Computed values

Crystal, Symmetry, System, Method, Remark, Electron affinity [eV]
orthorhombic calcium borohydride diammoniate, Pbcn, "(100) surface, top layer 2 H (out of 3 H), then H, HB (out of NH2B), NH (out of NH2B), H, H (out of 3 H) and Ca, from the bulk band edges", hybrid DFT (HSE06), -, 0.8
monoclinic Cu3GaAl2Se6, C2, "(111) surface, top layer 3 Se, then Ga2Al, 3 Se and 3 Al, from the bulk band edges", DFT (r2SCAN), -, 4.2
alpha-calcium zinc phosphate, -, "(001) surface, top layer O, then Zn, from the bulk band edges", hybrid DFT (HSE06), -, 3.1
monoclinic Li2Cu2TeO6, C2/m, "(001) surface, top layer a half-occupied layer of Li, then 2 O, pattern: 1 of 2 that end so, from the bulk band edges", hybrid DFT (HSE06), -, 1.7
rhombohedral Ag2Nb4O11, R-3c, "(10-14) surface, top layer O, then Ag, from the bulk band edges", hybrid DFT (HSE06), -, 3.8
monoclinic Fe5O8, C2/m, "(100) surface, top layer Fe, then 2 O, from the bulk band edges", DFT (r2SCAN), -, 4.2
triclinic C10H12CdN4O4, P-1, "(101) surface, top layer OH (out of C2O2N2H4), then C (out of CH), C and H, from the bulk band edges", r2SCAN+rVV10, -, 2.4
cubic In7GeIrO8, F-43m, "(110) surface, top layer a half-occupied layer of In4O2, then O, from the bulk band edges", DFT (r2SCAN), -, 4.1
K2SrCr2O8, R-3m, "(0001) surface, ending in K over 3 O, from the bulk band edges", DFT (r2SCAN), -, 2.2
trigonal Yb2O2(CN2), P-3m1, "(0001) surface, top layer O, then Yb, from the bulk band edges", DFT (r2SCAN), -, 5.8
trigonal SrCoRuO6, P312, "(11-20) surface, top layer a half-occupied layer of O, then a half-occupied layer of O and O, from the bulk band edges", r2SCAN+U, -, 5.4
monoclinic FeNF2, C2/m, "(401) surface, top layer F, then Fe, from the bulk band edges", r2SCAN+U+rVV10, -, 3.2
orthorhombic TcP3, Pnma, "(100) surface, top layer P, then Tc, from the bulk band edges", hybrid DFT (HSE06), -, 4.5
monoclinic TeOF2, P21, "(100) surface, top layer a half-occupied layer of F, then Te, from the bulk band edges", DFT (r2SCAN), -, 3.0
monoclinic Ag2Ni2TeO6, C2/m, "(001) surface, top layer a half-occupied layer of Ag, then 3 O, from the bulk band edges", hybrid DFT (HSE06), -, 2.3
orthorhombic Na2Mg2FeH8, Pbam, "(010) surface, top layer H, then NaH, from the bulk band edges", hybrid DFT (HSE06), -, 1.1
KP, P212121, "(001) surface, ending in K over P, from the bulk band edges", hybrid DFT (HSE06), "The ionisation energy lies outside the usual range, so it may be wrong", 0.0
YPSe3S, P-1, "(011) surface, ending in Se (out of YSe) over Se, P, Y (out of YSe) and S, from the bulk band edges", hybrid DFT (HSE06), -, 4.3
tetragonal Bi2Cu2O2TeSe, P4mm, "(101) surface, top layer Se, then Cu, from the bulk band edges", DFT (r2SCAN), -, 4.6
tetragonal ordered Ba0.75Sr0.25F2, I4/mmm, "(102) surface, top layer Ba3SrF8, then Ba3SrF8, from the bulk band edges", DFT (r2SCAN), -, -0.1
AgPtTeO6, C2/c, "(110) surface, ending in PtO (out of PtTeO2) over half a plane of O, half a plane of O, TeO (out of PtTeO2) and O, from the bulk band edges", hybrid DFT (HSE06), -, 5.3
PtB2S4O16, P-1, "(100) surface, ending in O over SO2, from the bulk band edges", r2SCAN+rVV10, -, 4.7
tetragonal Ba4Bi2O, I4mm, "(103) surface, top layer Bi, then 2 Ba, from the bulk band edges", r2SCAN+rVV10, -, 3.3
monoclinic copper diselenite, C2/c, "(110) surface, top layer O, then Se and 2 O, from the bulk band edges", r2SCAN+rVV10, -, 4.2
BaFeSi4O10, P21212, "(001) surface, ending in Ba over 2 O, from the bulk band edges", hybrid DFT (HSE06), -, -0.6
cubic LaAlO3, Pm-3m, "(210) surface, ending in half a plane of LaO over AlO2, from the bulk band edges", hybrid DFT (HSE06), -, 1.3
monoclinic RbCrI3, C2/c, "(100) surface, top layer I, then Rb, from the bulk band edges", r2SCAN+U+rVV10, -, 3.7
tetragonal Ca3ZnO4, P4/mmm, "(111) surface, top layer a half-occupied layer of CaO, then CaO and ZnO, from the bulk band edges", hybrid DFT (HSE06), -, 0.9
SrMn(SeO3)2, P21/c, "(001) surface, ending in MnSeO over half a plane of O, half a plane of O and O, from the bulk band edges", r2SCAN+U, -, 1.4
rhombohedral BaCo2(PO4)2, R-3, "(01-12) surface, top layer O, then Co, from the bulk band edges", hybrid DFT (HSE06), -, 2.6
tetragonal bismuth oxyselenide, I4/mmm, "(103) surface, top layer O, then Bi, from the bulk band edges", DFT (r2SCAN), -, 4.2
monoclinic cobalt metaborate, C2/c, "(100) surface, top layer B, then 2 O, from the bulk band edges", hybrid DFT (HSE06), -, 2.7